DFT results

Calculations on PbMg₈Hg₇O₁₆ (C2/m) with B3LYP yield a theoretical band gap with SOC of 1.08 eV, a theoretical density of 7.60 g/cm3 and an energy above the lowest-energy combination of other phases of 115 meV per atom.
With the RPA on a reaction (on r2SCAN's orbitals, with some energies from r2SCAN), we obtain for Nb₃N (Pnma) (reaction: release_N2) (remark: from its rivals) a reaction energy for N₂ release in the random phase approximation of 5.85 eV per molecule.
Calculations on Mn₂Fe₃Al₄ (P3̄m1) with DFT (r2SCAN) yield an elongation of the equilibrium morphology of 1, an equilibrium crystal shape (ECS) flatness of 1.04, an area fraction of the dominant facet family in the Wulff shape of 38 %, a Wulff-shape surface energy Σγ_hkl A_hkl/ΣA_hkl of 1.78 J m-2, a formation energy of a 5 nm nanoparticle of -0.043 eV/atom and a sphericity of the Wulff shape of 0.95.
With r2SCAN+U, we obtain for MgMnTi₂O₆ (R3) (remark: the crystal is unstable) a ΔE for O₂ release of 8.37 eV per molecule.